DFT results

crystal; space group; method; remark; net magnetic moment μ [μB per atom]
Mn2Bi2O7; Fd-3m; r2SCAN; -; 0.00
GeNbO4; Cc; r2SCAN; -; 0.00
Ni4YPSe4; P3; r2SCAN+rVV10; the magnetic order is undecided; 0.11
BiPbCs; C2221; r2SCAN; -; 0.00
CoFeF6; P-1; r2SCAN+U; -; 0.04
Nb2VO7; C2/c; r2SCAN+U+rVV10; the magnetic order is undecided; 0.10
TcNiLa2O6; P21/c; r2SCAN; -; 0.00
SnAlF7; Imma; r2SCAN; -; 0.00
Sn2LiNa; R-3m; r2SCAN; -; 0.00
Mn5CP2; Cmcm; r2SCAN+rVV10; -; 0.00
Ni2SbP; P-6m2; r2SCAN+rVV10; -; 0.00
KAlBi; Pbcm; r2SCAN; -; 0.00
NiMnRuO4; Imma; r2SCAN+U; -; 0.71
ScTaON2; C2/m; r2SCAN; -; 0.00
AlFe16Ti8Si7; Fm-3m; r2SCAN; -; 0.00
CoNiYO4; P21/m; r2SCAN+U; -; 0.07
InSc2N2; P63/mmc; r2SCAN; -; 0.00
LiGeSe; C2/c; r2SCAN+rVV10; -; 0.00
Ni2MoSi2; Pbca; r2SCAN; -; 0.00
TiWO4; P2/c; r2SCAN; -; 0.00
CrPtZnO3; R3m; r2SCAN+U; the magnetic order is undecided; 0.25
Mo2WN3; P-62m; r2SCAN; -; 0.00
Al3B; P-6m2; r2SCAN; -; 0.00
Th5CdSe4; I4/m; r2SCAN+rVV10; -; 0.00